First-principles data

Crystal, Case, Theory, Remark, Result
hydroxylated (-111) surface of monoclinic HfO2 with 2.3 terminal and 2.3 bridging OH groups per nm², "C atom (in C12H14Hf; bonded to 3 C and Hf; C-C 1.41 to 1.49 Å, C-Hf 2.61 Å) of the adsorbed product of the step O-H* + O-Hf(MeCp)2(OMe)* → (O)2Hf(MeCp)2* + MeOH (earlier: Hf(MeCp)2Me(OMe) binds at O-H and loses Me as CH4), adsorbate coverage of 0.76 per nm²", r2SCAN ΔSCF on r2SCAN+rVV10 geometries, not checked against measurements; the product may have lower forms, core-level C 1s binding-energy shift (relative to C bonded to 3 C and Hf in gaseous Hf(MeCp)2Me(OMe)) 0.11 eV
α-cristobalite SiO2(101) with 4.9 single silanols per nm², "C atom (in C6H18BiClSbSi2; bonded to 3 H and Si; one of 6 alike) of the adsorbed product of the step O-BiCl2* + Sb(SiMe3)3 → O-BiCl(Sb(SiMe3)2)* + SiMe3Cl (earlier: BiCl3 binds at O-H and loses Cl as HCl), coverage 0.61 per nm²", r2SCAN ΔSCF on r2SCAN+rVV10 geometries, "not checked against measurements; the product may have lower forms; less sure, as electrons probably drifted into a level that the hole pulls down", core-level C 1s binding-energy shift (relative to C bonded to 3 H and Si in gaseous Sb(SiMe3)3) -0.10 eV; final-state (screening) part of the C 1s shift (relative to C bonded to 3 H and Si in gaseous Sb(SiMe3)3) -0.52 eV